Calculated properties

Within HSE06, tetragonal Tl₂TeCl₄Br₂ [No. 139] is found to have a density of 4.833 g/cm³, a mean distance to the nearest neighbour of 2.818 Å, a lattice constant a of 7.333 Å, a lattice constant c of 10.71 Å and a mean distance from the Te site to its 6 nearest neighbours of 2.584 Å. Within PBE0@PBE, Y2HfO5 [Cmcm] (+1.2% biaxial strain in the (001) plane) is found to have a calculated band gap of 6.53 eV.